According to r2SCAN ΔSCF on r2SCAN+rVV10 geometries, an S atom (bonded to H and C, and to Ta of the surface) of intact adsorbed MeSH on clean (100) facet of the cubic polymorph of TaN (distorted structure) (at a coverage of 0.65/nm²) (remark: its lab check passed, but had no case like this; the thin slab distorts; the surface is metastable, as it has a lower form; the slab is probably too thin, so it may be 0.4 eV off) has a binding energy of the S 2p3/2 photoemission line (zero at the Fermi level, calibrated using one measured line) of 164.41 eV.